Calculated properties

r2SCAN+SOC gives a (11-20)-oriented surface of SrAuAs in P-6m2 (6.7 Å thick layer) a density of electronic states g(E) within roughly 0.2 eV on either side of the Fermi level of 0.184 states/eV per atom.
r2SCAN gives a (100)-oriented surface of ZrNi2Al5 in I4/mmm (8.0 Å thick layer) a density of electronic states g(E) within roughly 0.2 eV on either side of the Fermi level of 0.464 states/eV per atom.
PBEsol predicts that a (010)-oriented surface of Hf3BSe3 in P2_1/m (5.3 Å thick layer) has a density of electronic states g(E) within roughly 0.2 eV on either side of the Fermi level of 0.581 states/eV per atom.
r2SCAN gives a (10-10)-cut slab of Hf2ZnC (about 8 Å thick, orientation given in the ordered crystal's axes, with lead in place of the outermost zinc) (remark: doubtful) a density of electronic states g(E) within roughly 0.2 eV on either side of the Fermi level of 0.434 states/eV per atom.
LDA predicts that the (110) surface of NbNi in P4/mmm (3.8 Å film) has a density of electronic states g(E) within roughly 0.2 eV on either side of the Fermi level of 1.141 states/eV per atom.
r2SCAN+SOC predicts that HfZrTi2As2 in I4mm has a density of electronic states g(E) within roughly 0.2 eV on either side of the Fermi level of 0.457 states/eV per atom.
vdW-DF gives Sr2P in R-3m a density of electronic states g(E) within roughly 0.2 eV on either side of the Fermi level of 0.371 states/eV per atom and a mean carrier speed at the Fermi energy of 4.750 10⁵ m/s.
r2SCAN+rVV10 predicts that an ultrathin sheet of WSnS2Te2 in Cm (layer count 3) has a density of electronic states g(E) within roughly 0.2 eV on either side of the Fermi level of 0.356 states/eV per atom.
r2SCAN+rVV10 gives Ti4FeNi in Cmmm a density of electronic states g(E) within roughly 0.2 eV on either side of the Fermi level of 0.994 states/eV per atom.
r2SCAN+SOC gives RbKN4 in C2/m a density of electronic states g(E) within roughly 0.2 eV on either side of the Fermi level of 0.579 states/eV per atom.
PBEsol gives a (010)-oriented surface of Ta3W2Mo in Cmmm (13.6 Å thick layer) a density of electronic states g(E) within roughly 0.2 eV on either side of the Fermi level of 0.811 states/eV per atom.
BLYP predicts that a (100)-oriented surface of BaZnGe3 in I4mm (7.1 Å thick layer) (remark: doubtful) has a density of electronic states g(E) within roughly 0.2 eV on either side of the Fermi level of 0.324 states/eV per atom.
PBEsol gives a (11-20)-oriented surface of Nb4AlSiC2 in P-6m2 (7.8 Å thick layer) a density of electronic states g(E) within roughly 0.2 eV on either side of the Fermi level of 0.607 states/eV per atom.
r2SCAN+D3(BJ)+SOC predicts that the (11-20) surface of Mo2Ru4CuAl in R-3m (8.5 Å film) has a density of electronic states g(E) within roughly 0.2 eV on either side of the Fermi level of 0.619 states/eV per atom.
PBEsol predicts that Nb2Ru3In in P4/mmm has a density of electronic states g(E) within roughly 0.2 eV on either side of the Fermi level of 0.787 states/eV per atom.
v2-sregTM gives the (100) surface of Pt2Au in I4/mmm (5.6 Å film) a density of electronic states g(E) within roughly 0.2 eV on either side of the Fermi level of 1.484 states/eV per atom.